Cmc2$_{1}$ Si$_{2}$N$_{2}$O(110)/P6$_{3}$/mmc Ru(0001) stack; r2SCAN+rVV10 (remark: an idealized interface; this method failed its lab check); inverse interface capacitance with relaxed ions: -1.3 m²/F; added equivalent oxide thickness with relaxed ions: -0.5 Å